ordered Sc₀.₅Al₀.₅N (space group P3m1, trigonal), neutral Al self-interstitial (Alᵢ), 48-atom supercell by DFT-PBE => maximum host-atom displacement 1.089 angstrom
1T-PtTe₂, neutral Pt self-interstitial (Ptᵢ), 27-atom supercell by DFT-PBEsol => maximum host-atom displacement 0.185 angstrom
KBa₄Sb₃O (space group I4/mcm, tetragonal), neutral O self-interstitial (Oᵢ), 36-atom supercell by DFT-r2SCAN => maximum host-atom displacement 0.271 angstrom
InGa₃As₂Sb₂ (space group Pm, monoclinic), neutral Ga self-interstitial (Gaᵢ), 32-atom supercell by DFT-PBE => maximum host-atom displacement 0.203 angstrom